r²SCAN run on orthorhombic SrSnO3 (Pnma), Ba substituting for Sr, 1 in 8 finished: lattice parameter a = 5.745 Å, b = 8.110 Å, lattice parameter c = 5.743 Å, mean dopant–neighbour distance over the 8 closest atoms = 2.787 Å, change in average atomic volume = 0.916 %
r²SCAN run on LaYZn2In2 (P-3m1) finished: ΔHf = -0.58 eV atom⁻¹